Simulation summary

## low quartz (SiO2), defect pair of substitutional F on the O site and substitutional F on the O site (FO–FO), charge +1, spin 1/2, about C1 symmetry, nucleus: O with 2 Si at 1.59 to 1.63 Å, 1.59 Å from the atom with the most spin, the lower in isotropic coupling's size of 2 such
HSE results
remark: this charge is never the stable one
Fermi contact hyperfine coupling a_iso of ¹⁷O: -38.6 MHz
anisotropic ¹⁷O hyperfine coupling constant b (A∥ = a + 2b): -7.92 MHz
¹⁷O quadrupole coupling constant: -5.63 MHz
EFG asymmetry (V_xx − V_yy)/V_zz: 0.25
spin density integrated over the atom's Voronoi cell: 0.048 electrons
s-orbital spin population in the atom's PAW sphere: 0.005 electrons

## gas-phase reaction AlH2(N(CH3)2) → AlH2 + N(CH3)2
a collision-limit estimate on ωB97M(2)//PBE0-D3(BJ) with Lindemann falloff results
remark: not checked against measurements
log10 of the upper-bound first-order rate constant (s⁻¹) at 300 °C under 100 Pa of N2: -17.8

## amorphous In-Zn oxide (In:Zn = 1:1), O atom (bonded to 1 In and 3 Zn; 3.14 Å from the defect) at interstitial H (charge -1; as H on metal; nearest metals Zn at 1.7 Å, Zn at 1.8 Å, In at 2.8 Å, Zn at 2.9 Å and Zn at 3.1 Å)
r²SCAN results
remark: such values missed their lab check; a learned potential made the glass; usually not the lowest form at this charge
C_Q (e²qQ/h) of ¹⁷O: 1.66 MHz
electric-field-gradient (EFG) asymmetry η: 0.15

## bare (0001) face of ruthenium, bis(ethylcyclopentadienyl)ruthenium adsorbed on a full inhibitor layer of butylphosphonic acid (bound by BuPO3H2 → PC4H10O3* + ½ H2; 5.7 per nm²), less one molecule per cell,, slab cell with a surface area of 1.57 nm²
rev-vdW-DF2//r2SCAN+rVV10 results
remark: not checked against measurements; the reference layer relaxed to a lower form
adsorption energy for molecular (undissociated) adsorption, negative if favourable: -0.67 eV

## the gas-phase dissociative ionization e⁻ + InH(NH2)2 → InH(NH2)⁺ + NH2 + 2 e⁻
ωB97M-V//ωB97X-D3(BJ) results
remark: not checked against measurements; a structure keeps a stray imaginary mode
reaction threshold energy from thermochemistry at 0 K: 9.79 eV

## rutile TiO2 with 1 La for Ti and 1 Sb for Ti in 8 formula units, lowest arrangement found, stress-free, space group C2
LDA results
remark: not checked against measurements; the rutile cell is partly reconstructed; functionals give different forms of the rutile cell
calculated E_g: 2.22 eV

## N occupying the oxygen site in amorphous 5:1:6 In-Ga-Zn oxide, original local environment of the O site: 2 Zn at 1.99 and 2.12 Å, 2 In at 2.05 and 2.31 Å
HISS results
remark: a learned potential made the glass; not checked against measurements, and a related check on crystals missed; a single hole may be bound too weakly; one site in one model
effective U parameter (correlation energy): 1.69 eV

## monoclinic HfO2, substitutional Ti on the Hf site (TiHf), defect charge q = 0, n_def = 1 × 10^20 cm^-3, T = 300 K, RTA solution
HSE06 (partly with r2SCAN force constants) + T-matrix and Boltzmann transport results
remark: the same calculation in r2SCAN missed its lab check; the host's anharmonic force constants fit less well than usual
frequency below which phonons contribute 50% of κ_L: 2.2 THz
phonon mean free path at 50% cumulative thermal conductivity: 41 nm

## gas-phase reaction ZrEt4 + NH3 → ZrEt3(NH2) + C2H6
PBE0-D3(BJ) results
modulus of the imaginary harmonic frequency of the transition structure: 1324 1/cm
interatomic distance between nitrogen and hydrogen in the transition state, for the bond that breaks: 1.306 Å
interatomic distance between zirconium and carbon in the transition state, for the bond that breaks: 2.500 Å
d_TS(C-H), forming bond: 1.421 Å
d_TS(Zr-N), forming bond: 2.230 Å

## protolytic elimination of CH4 from SiH(CH3)3 + N2H4 to form SiH(CH3)2(NHNH2) in the gas phase
ωB97M-V//ωB97X-D3(BJ) results
remark: this method missed its lab check on activation energies
enthalpy of activation at 298 K (singlet pathway, from separated reactants): 192.1 kJ/mol

## amorphous-phase InGaZnO4, Zn atom (with a share of the trapped electrons; neighbours O at 1.99, 2.00 and 2.18 Å; nearest metal Ga at 2.51 Å; 1.81 Å from the defect) at an O vacancy (charge 0; the missing O was bonded to 1 In, 1 Ga and 2 Zn; nearest metals Ga at 1.7 Å, Zn at 1.8 Å, Zn at 2.3 Å, In at 2.4 Å and Zn at 3.2 Å)
HSE06 on r2SCAN geometries results
remark: such values missed their lab check; a learned potential made the glass; the sign means little, as η is near 1
electric quadrupole interaction constant C_Q(⁶⁷Zn): 18.5 MHz
electric-field-gradient (EFG) asymmetry η: 0.82

## β-Si3N4 (10-10) surface with NH2 and NH densities of 4.5 and 4.5 nm⁻², respectively, reaction N-H* + HfCl4 → N-HfCl3* + HCl (first ligand exchange), lateral cell area of 1.32 nm²
r2SCAN+rVV10 results
remark: this method missed its lab check on barriers
activation energy from the adsorbed state: 0.54 eV
transition state energy with respect to the isolated reactants: -1.59 eV
energy barrier of the reverse surface reaction, from adsorbed products: 0.35 eV
maximum uphill energy along the full pathway through desorption, from any state to any later one: 1.63 eV

## bare W(110), reaction Si2Cl6 → SiCl3* + SiCl3*, 1.13 nm² cell
RPBE//r2SCAN+rVV10 results
remark: not checked against measurements
reaction energy to the adsorbed products, relative to the separated reactants: -1.86 eV

## IrF6 + SiCl4 → IrClF5 + SiCl3F (gas-phase ligand exchange)
ωB97M-V//ωB97X-D3(BJ) results
remark: not checked against measurements; strong spin-orbit coupling is left out
transition-state enthalpy at 298 K (relative to the separated reactants, quartet path, step 1 of 2): 102.5 kJ/mol

## CH3C(CH)OH* → CH3C(CH)O* + H* on Al/Co-terminated CoAl(110)
optB88-vdW//rev-vdW-DF2 results
remark: the same calculation in rev-vdW-DF2 missed its lab check
intrinsic activation energy of the surface step, from the adsorbed reactant: 0.44 eV

## Ti(NH3)F4* dissociation into TiF4* and NH3* on the N/Ti-terminated TiN(100) surface
harmonic transition-state theory on optB88-vdW//rev-vdW-DF2 results
remark: the same calculation in rev-vdW-DF2 missed its lab check on barriers
log10(k_f/s⁻¹) at 200 °C: 0.2
log10(k_f/s⁻¹) at 300 °C: 2.4
log10(k_f/s⁻¹) at 400 °C: 4.0